DFT results

rev-vdW-DF2 with HSE06 band edges gives a phosphorus-on-hafnium substitution in HfZrO$_{4}$ (space group P$\bar{1}$, triclinic) (an ordered alloy, with the pure elements as reservoirs) (remark: not checked against measurements) a formation energy with Fermi level in mid gap of 6.65 eV and a most stable charge with Fermi level in mid gap of 1 e. r2SCAN with HSE06 band edges predicts that C on Li's site in ferroelectric LiTaO3 (space group R3c) (with the pure elements as reservoirs) (remark: not checked against measurements) has a formation energy with Fermi level in mid gap of 3.94 eV and a most stable charge with Fermi level in mid gap of 3 e. r2SCAN with HSE06 band edges predicts that interstitial boron in α-CaF$_{2}$ (with the pure elements as reservoirs) (remark: a lower state may be missing; an unsure finite-size correction; not checked against measurements) has a formation energy with Fermi level in mid gap of 3.45 eV and a most stable charge with Fermi level in mid gap of 3 e. HSE gives a nitrogen-on-selenium substitution in γ-InSe (on the 3a site with 3 In neighbours at a mean 2.65 Å, with the pure elements as reservoirs) (remark: not checked against measurements) a formation energy with Fermi level in mid gap of 2.95 eV, a most stable charge with Fermi level in mid gap of -1 e, a formation energy with Fermi level at valence band top (charge 0) of 3.23 eV and a formation energy with Fermi level at valence band top (charge -1) of 3.52 eV. rev-vdW-DF2 with HSE06 band edges predicts that interstitial oxygen in α-Si$_{3}$N$_{4}$ (space group P31c, trigonal) (with the pure elements as reservoirs) (remark: a lower state may be missing; not checked against measurements) has a formation energy with Fermi level in mid gap of 0.24 eV and a most stable charge with Fermi level in mid gap of -2 e. HSE predicts that Si on Se's site in 2H-MoSe2 (space group P63/mmc) (with the pure elements as reservoirs) (remark: not checked against measurements) has a formation energy with Fermi level in mid gap of 2.64 eV, a most stable charge with Fermi level in mid gap of -1 e, a formation energy with Fermi level at valence band top (charge 0) of 2.70 eV and a formation energy with Fermi level at valence band top (charge -1) of 3.35 eV. rev-vdW-DF2 with HSE06 band edges gives La on Cd's site in zinc-blende CdS (space group F-43m) (with the pure elements as reservoirs) (remark: not checked against measurements) a formation energy with Fermi level in mid gap of -3.07 eV and a most stable charge with Fermi level in mid gap of 1 e. rev-vdW-DF2 with HSE06 band edges gives a magnesium-on-zinc substitution in ZnSe (with the pure elements as reservoirs) (remark: not checked against measurements) a formation energy with Fermi level in mid gap of -1.03 eV and a most stable charge with Fermi level in mid gap of 0.00 e.